Computed values

At the r2SCAN meta-GGA level, a Sc dopant on a Bi site (Sc_Bi) in trirutile-type MgBi2O6 (1/8 substitution) shows a lattice constant a of 4.845 Å, a c of 9.738 Å, an avg. dopant–NN distance (6 neighbors) of 2.105 Å and a per-atom volume change ΔV/V0 of -0.133 %.

At the r2SCAN meta-GGA level, an In dopant on a Ge site (In_Ge) in TiMoSiGe [Pmm2] (1/8 substitution) shows a lattice constant a of 3.020 Å, a b-axis length of 7.814 Å, a c of 5.292 Å, an avg. dopant–NN distance (12 neighbors) of 2.895 Å and a per-atom volume change ΔV/V0 of 1.419 %.

According to r2SCAN meta-GGA, a two-dimensional structure of InGa5TeSe5 has a lattice constant a of 3.869 Å, a b-axis length of 20.05 Å and a distance between the outermost atomic planes of 5.131 Å.

At the HSE06 hybrid DFT level, Te substituting for Br in Ba2HgO2Br2 [C2/m] (1 in 8) shows a lattice constant a of 12.22 Å, a b-axis length of 4.339 Å, a c of 8.380 Å, an avg. dopant–NN distance (18 neighbors) of 3.892 Å and a per-atom volume change ΔV/V0 of 1.500 %.

According to r2SCAN meta-GGA, a C dopant on a Ge site (C_Ge) (site 2 of 2) in GeS2 [Fdd2] (1/12 substitution) has a lattice constant a of 10.78 Å, a b-axis length of 22.53 Å, a c of 8.050 Å, an avg. dopant–NN distance (4 neighbors) of 1.850 Å and a per-atom volume change ΔV/V0 of -3.015 %.

At the r2SCAN meta-GGA level, Ga3Al5P8 [Amm2] shows a lattice constant a of 3.870 Å, a b-axis length of 7.739 Å and a c of 21.85 Å.

According to GGA-PBEsol, a (010) film of Au4CuGa (about 11 Å thick ({001} on the underlying tetragonal axes)) has a lattice constant a of 4.166 Å, a b-axis length of 4.173 Å, an average nearest-neighbor distance ⟨dNN⟩ of 2.662 Å and a distance between the outermost atomic planes of 8.749 Å.

According to r2SCAN meta-GGA, Rh2CuAl [Fm-3m] has a lattice constant a of 5.919 Å, a density of 9.493 g/cm^3, an average nearest-neighbor distance ⟨dNN⟩ of 2.563 Å and a minimum nearest-neighbour distance of 2.563 Å.

According to r2SCAN meta-GGA, a Te dopant on a P site (Te_P) in RuPSe [P21/c] (25% Te doping) has a lattice constant a of 6.083 Å, a b-axis length of 6.036 Å, a c of 6.129 Å, an avg. dopant–NN distance (4 neighbors) of 2.549 Å and a per-atom volume change ΔV/V0 of 7.059 %.

According to GGA-PBEsol, a (10-11) thin film of AgCu2Sn4 (ca. 7 Å thick, in the ordered crystal's own setting) has a lattice constant a of 4.342 Å, a b-axis length of 18.08 Å, an average nearest-neighbor distance ⟨dNN⟩ of 2.642 Å and a distance between the outermost atomic planes of 5.758 Å.

At the HSE06 hybrid DFT level, a Bi dopant on an Y site (Bi_Y) in scheelite-type YVO4 (25% Bi doping) shows a lattice constant a of 5.039 Å, a c of 11.31 Å, an avg. dopant–NN distance (8 neighbors) of 2.429 Å and a per-atom volume change ΔV/V0 of 1.930 %.

According to HSE06 hybrid DFT, Ir substituting for Mg in orthorhombic MgSiN2 [Pna21] (1 in 8) has a lattice constant a of 5.237 Å, a b-axis length of 6.576 Å, a c of 4.921 Å, an avg. dopant–NN distance (4 neighbors) of 2.183 Å and a per-atom volume change ΔV/V0 of 0.201 %.

According to r2SCAN meta-GGA, a Sb dopant on a Bi site (Sb_Bi) in YZrBi [I4/mmm] (1/10 substitution) has a lattice constant a of 4.328 Å, a c of 16.94 Å, an avg. dopant–NN distance (9 neighbors) of 3.107 Å and a per-atom volume change ΔV/V0 of -0.449 %.

According to HSE06 hybrid DFT, CaInAlF6 [P312] has a lattice constant a of 5.592 Å and a c of 5.833 Å.

At the r2SCAN meta-GGA level, I substituting for Te in HgTe [F-43m] (1 in 16) shows a lattice constant a of 6.620 Å, an avg. dopant–NN distance (4 neighbors) of 3.197 Å and a per-atom volume change ΔV/V0 of 2.160 %.

According to r2SCAN meta-GGA, MgHfIr2 [Fm-3m] has a lattice constant a of 6.339 Å, a density of 15.31 g/cm^3, an average nearest-neighbor distance ⟨dNN⟩ of 2.745 Å and a minimum nearest-neighbour distance of 2.745 Å.

According to r2SCAN meta-GGA, an Al dopant on a Ga site (Al_Ga) in Ti3Cu2Ga [P4/mmm] (1/4 substitution) has a lattice constant a of 2.794 Å, a c of 11.18 Å, an avg. dopant–NN distance (12 neighbors) of 2.787 Å and a per-atom volume change ΔV/V0 of 0.264 %.

At the HSE06 hybrid DFT level, an Al dopant on an In site (Al_In) in In4GaP5 [I-4] (25% Al doping) shows a lattice constant a of 9.043 Å, a c of 5.727 Å, an avg. dopant–NN distance (4 neighbors) of 2.379 Å and a per-atom volume change ΔV/V0 of -4.547 %.

At the r2SCAN meta-GGA level, Ge substituting for Al in InAlO3 [R3c] (1 in 8) shows a lattice constant a of 5.171 Å, a c of 13.33 Å, an avg. dopant–NN distance (6 neighbors) of 1.922 Å and a per-atom volume change ΔV/V0 of 1.114 %.

According to GGA-PBEsol, a Ge dopant on a C site (Ge_C) (site 5 of 8) in Ti3Si5C8 [R3m] (3.12% Ge doping) has a lattice constant a of 3.171 Å, a c of 63.33 Å, an avg. dopant–NN distance (4 neighbors) of 2.241 Å and a per-atom volume change ΔV/V0 of 2.149 %.

At the r2SCAN meta-GGA level, H substituting for O in hexagonal ZrO [P-62m] (1 in 18) shows a lattice constant a of 5.279 Å, a c of 3.199 Å, an avg. dopant–NN distance (5 neighbors) of 2.255 Å and a per-atom volume change ΔV/V0 of -0.025 %.

According to GGA-PBEsol, ZrIrCo4 [F-43m] has a lattice constant a of 6.692 Å.

According to r2SCAN meta-GGA, a W dopant on a Mo site (W_Mo) in V2MoAl [P42/mmc] (25% W doping) has a lattice constant a of 4.780 Å, a c of 4.979 Å, an avg. dopant–NN distance (14 neighbors) of 2.797 Å and a per-atom volume change ΔV/V0 of 0.221 %.

At the r2SCAN meta-GGA level, a B dopant on a C site (B_C) (site 3 of 3) in Hf4Ti3C3N4 [R3m] (16.7% B doping) shows a lattice constant a of 3.170 Å, a c of 53.98 Å, an avg. dopant–NN distance (6 neighbors) of 2.257 Å and a per-atom volume change ΔV/V0 of 0.853 %.

According to r2SCAN meta-GGA, a Mn dopant on a Mo site (Mn_Mo) in TiMo2 [Fd-3m] (1/16 substitution) has a lattice constant a of 7.344 Å, an avg. dopant–NN distance (6 neighbors) of 2.523 Å and a per-atom volume change ΔV/V0 of -1.581 %.

At the GGA-PBEsol level, a Mn dopant on a Na site (Mn_Na) in juangodoyite Na2CuC2O6 (1/8 substitution) shows a lattice constant a of 5.594 Å, a b-axis length of 8.074 Å, a c of 6.168 Å, an avg. dopant–NN distance (6 neighbors) of 2.240 Å and a per-atom volume change ΔV/V0 of -1.313 %.

At the r2SCAN meta-GGA level, a Hf dopant on a Zr site (Hf_Zr) (site 1 of 2) in ZrCuGa [P-6m2] (1/12 substitution) shows a lattice constant a of 4.160 Å, a c of 6.594 Å, an avg. dopant–NN distance (14 neighbors) of 2.929 Å and a per-atom volume change ΔV/V0 of -0.247 %.

At the r2SCAN meta-GGA level, a Pt dopant on a Ga site (Pt_Ga) in 2H-GaAs (4.17% Pt doping) shows a lattice constant a of 3.981 Å, a c of 6.619 Å, an avg. dopant–NN distance (4 neighbors) of 2.422 Å and a per-atom volume change ΔV/V0 of -0.155 %.

According to r2SCAN meta-GGA, Ti substituting for Zr in Hf4ZrC4N [R3m] (1 in 4) has a lattice constant a of 3.268 Å, a c of 39.96 Å, an avg. dopant–NN distance (6 neighbors) of 2.269 Å and a per-atom volume change ΔV/V0 of -0.980 %.

At the r2SCAN meta-GGA level, an Al dopant on a Ga site (Al_Ga) (8-fold site) in Ti4VGa3 [I4/mmm] (1/12 substitution) shows a lattice constant a of 4.385 Å, a c of 12.79 Å, an avg. dopant–NN distance (8 neighbors) of 2.714 Å and a per-atom volume change ΔV/V0 of 0.245 %.

According to r2SCAN meta-GGA, VCr4Ir5 [P4/mmm] has a lattice constant a of 2.671 Å and a c of 18.30 Å.

At the HSE06 hybrid DFT level, a Se dopant on a Br site (Se_Br) (site 1 of 2) in Li2BrI [Cm] (1/12 substitution) shows a lattice constant a of 14.46 Å, a b-axis length of 4.373 Å, a c of 7.429 Å, an avg. dopant–NN distance (4 neighbors) of 2.607 Å and a per-atom volume change ΔV/V0 of 0.023 %.